{"formula": "vapor-phase BH₃ addition to MoO₂Br₂ producing MoH(O)(BH₂O)Br₂", "xc": "ωB97X-D3(BJ)", "Hirshfeld charge q_Mo in reactant 1 [e]": 0.83, "length of the reacting B–H bond in the second reactant [Å]": 1.20, "B–H Mayer bond order in the second reactant (reacting bond)": 0.98, "net atomic charge of B in the second reactant from Hirshfeld analysis [e]": 0.18}
{"formula": "amorphous InGaZnO4 of low density (4.75 g/cm³)", "case": "Ga atom (neighbours O at 1.84, 1.85, 1.85 and 1.91 Å; nearest metal Ga at 3.06 Å; 4.77 Å from the defect) at an O vacancy (charge +1; the missing O was bonded to 1 In and 1 Ga; nearest metals Ga at 1.9 Å, In at 1.9 Å, In at 3.2 Å, Zn at 3.5 Å and Zn at 3.9 Å)", "xc": "r2SCAN", "remark": "not checked against measurements; a learned potential made the glass; this method's Ga and In couplings were 30 to 70% too small in two measured radicals; the isotropic part lacks core polarization; this form is never the stable one in HSE06", "isotropic hyperfine parameter for ⁶⁹Ga [MHz]": 18.2, "principal value of A(⁶⁹Ga) with the smallest magnitude [MHz]": 15.6, "⁶⁹Ga HFC tensor principal value of intermediate magnitude [MHz]": 16.0, "largest-magnitude ⁶⁹Ga A-tensor principal component [MHz]": 23.0}
{"formula": "amorphous SiO2 with 4.1 OH per nm²", "case": "etch step (*O)SiF3 + HF(g) + H2O(g) → *OH + H2O(g) + SiF4(g) (HF breaking the last Si-O back bond, with H2O as the proton's relay; once the site has reacted with 1 HF), at a site where one Si atom starts bonded to F at 1.56, F at 1.57, F at 1.57, O at 1.59 Å, 1.45 nm² cell", "xc": "r2SCAN+rVV10", "remark": "one patch of a glass that a learned potential made; one site of one small amorphous model; the surface is metastable, as it has a lower form", "ZPE correction to the activation energy from the adsorbed state [eV]": 0.00, "ZPE correction to ETS (referenced to separated reactants) [eV]": 0.20, "zero-point correction to the joint adsorption energy of both molecules before they react [eV]": 0.20, "ZPE(separated products) − ZPE(separated reactants) [eV]": 0.08}
{"formula": "H-terminated Si(100)-(2×1), one H per dimer atom", "case": "etch step H2O2(g) → H2O (near the surface, with no covalent bond to it) + O (on its neighbour Si and the site's own Si), with the surface's Si-Si (the named bond) parted (the first reaction of H2O2 near the Si-Si back bond of (*Si)2(*SiH)SiF), A = 1.18 nm² per surface cell", "xc": "transition-state theory on r2SCAN+rVV10", "remark": "this method missed its lab check on barriers; another bond may react more easily", "log10 of the reaction rate per free site (s⁻¹) from the gas at 1 Torr and 25 °C": -1.7, "log10 of the reaction rate per free site (s⁻¹) from the gas at 1 Torr and 250 °C": -0.2, "log10 of the reaction rate per free site (s⁻¹) from the gas at 1 Torr and 600 °C": 0.8, "log10 of the rate constant (s⁻¹) from the adsorbed state at 25 °C": 2.7, "log10 of the rate constant (s⁻¹) from the adsorbed state at 250 °C": 6.7, "log10 of the rate constant (s⁻¹) from the adsorbed state at 600 °C": 8.9}
{"formula": "a shorted capacitor of polar (Pca21) Hf0.5Zr0.5O2 (001) between Rh(110) electrodes", "case": "8 cation planes thick, ordered alloy, fcc Rh strained to fit the film, abrupt single-domain model, polarization counted from cubic fluorite, polarized from bottom to top, with one O vacancy in the outermost layer at the top interface, one per 79 Å², neutral cell", "xc": "r2SCAN+rVV10", "remark": "not checked against measurements", "defect formation energy of the vacancy (chemical potential from O₂ at 0 K, no correction applied) [eV]": 4.08, "defect-induced Bader electron gain of the bottom electrode's own atoms": 0.06, "defect-to-top-electrode electron transfer (Bader, electrode atoms only)": 0.72}
{"formula": "HCOO adsorbed on Rh(111) precovered with 4.0 CH3C per nm²", "case": "1.01 nm² cell", "xc": "rev-vdW-DF2", "sum of net atomic Bader charges over the adsorbate [e]": -0.58, "ΔΦ_ads [eV]": -0.08, "highest harmonic vibrational frequency of the adsorbate [cm^-1]": 2901}
{"formula": "RuAl", "sg": "Pm-3m", "case": "free-standing 0.43 nm thick (111) film, 5 atomic layers, both faces Al-terminated", "xc": "PBEsol on rescaled r2SCAN geometries", "remark": "this method missed its lab check on elements' work functions", "Φ [eV]": 4.62}
{"formula": "hydrogenated amorphous silicon carbon nitride (SiCN:H) with 21 at.% H (model composition Si₄₆N₃₂C₂₆H₂₈)", "case": "one H2O molecule, at the minimum-energy site of one simulation cell, centre 2.05 Å from the closest atom of the guest-free glass, closest contact H···H = 2.00 Å", "xc": "r2SCAN on r2SCAN+rVV10 geometries", "remark": "not checked against measurements; the glass is a bond-switching model; for the intact gas, which may also react with the glass", "dissolution energy (referenced to the free gas, negative if favorable) [eV]": -0.48}
{"formula": "reaction H₂O₂ + Zr(OH)₃(NHZrF₃) → ZrF₃(OOH) + Zr(OH)₃(NH₂) in aqueous solution", "case": "undissociated solutes at 1 mol L⁻¹ in pure water, no explicit solvent molecules", "xc": "r2SCAN-D4/SMD//B3LYP-D4", "remark": "checked against only a few measurements", "Gibbs free energy of reaction at 25 °C [kJ mol⁻¹]": -74.8}
{"formula": "Ge(OH)₃-OSiH₃ + F⁻(aq) (Ge–O cleavage, SiGe oxide cluster model)", "case": "3 extra explicit H2O, [etchant] = 1 M, associative pathway", "xc": "DLPNO-CCSD(T)/CBS//B3LYP-D4 plus ωB97M-V/SMD solvation", "remark": "this method missed its lab check", "activation free energy at 25 °C (largest rise from the reactants or any earlier minimum) [kJ mol⁻¹]": 59.9, "log10 k (Eyring, per bond, k in s⁻¹, 25 °C, 1 M etchant)": 2.3}
{"formula": "monoclinic HfO₂", "case": "Fe in an interstitial position, charge -1, spin 1/2, about C1 symmetry, nucleus: O with 3 Hf at 2.05 to 2.15 Å, 2.77 Å from the atom with the most spin", "xc": "r2SCAN on HSE06 geometries", "remark": "in a test radical the isotropic part was over 25% off the all-electron value", "isotropic ¹⁷O HFCC [MHz]": -18.7, "oxygen-17 anisotropic hyperfine constant b, defined by A∥ = a + 2b [MHz]": -3.80}
{"formula": "HfF₄(100) surface", "case": "reaction Hf(Me2amd)* + 3 F* → Hf vacancy + HfF3(Me2amd)(g) (Me2amd = N,N'-dimethylacetamidinate) at a top Hf atom (originally bonded to 6 F), A = 1.52 nm² per surface cell", "xc": "ωB97M-V//r2SCAN+rVV10", "remark": "not checked against measurements", "desorption energy (E_des) of the etch product [eV]": 4.40}
{"formula": "amorphous Zn₂SiO₄ with one added Mo atom", "case": "energetically preferred site of each cell, arithmetic mean over cells", "xc": "HSE06 on r2SCAN geometries", "remark": "not checked against measurements; a learned potential made the glass", "charge-state transition level (+4/+3) referenced to the VBM [eV]": 1.45}
{"formula": "clean TiN(100)", "case": "reaction [C6H6N]* + MoO2Cl2 → Cl* + [C6H6N]MoO2Cl at a full inhibitor layer of aniline (bound by aniline → C6H6N* + ½ H2; 4.5 per nm²), slab cell with a surface area of 1.78 nm²", "xc": "r2SCAN+rVV10", "remark": "not checked against measurements; in the adsorbed product the ligand only bridges to the surface", "reaction energy from the separated reactants to the adsorbed products [eV]": -1.74}
{"formula": "SiH₂F₂(a) → SiH₂F(a) + F(a) step on the C49-TiSi₂(021) slab terminated by Si (bulk cell with a < c < b)", "xc": "harmonic transition-state theory on rev-vdW-DF2", "remark": "this method missed its lab check on barriers", "200 °C forward rate constant, log10(k/s⁻¹)": 5.3, "300 °C forward rate constant, log10(k/s⁻¹)": 6.4, "400 °C forward rate constant, log10(k/s⁻¹)": 7.2, "log10 of the reverse rate constant in s⁻¹ at 300 °C, per site at unit coverages": 1.5, "log10 of the reaction probability per incident gas molecule at 300 °C": -7.9}
{"formula": "intact O₂ molecule in the interstitial space of amorphous In–Ga–Zn oxide (In/Ga/Zn = 5/1/6)", "case": "adjacent to a void, where the charge 0 state is a triplet O₂ molecule with no metal bound to either O, Fermi energy at the conduction band edge, relative to gaseous O₂", "xc": "DD-PBE0", "remark": "a learned potential made the glass; not checked against measurements, and a related check on crystals missed; without dispersion; one site in one model; includes a lasting rearrangement of the glass", "formation energy at charge -2 [eV]": -0.49}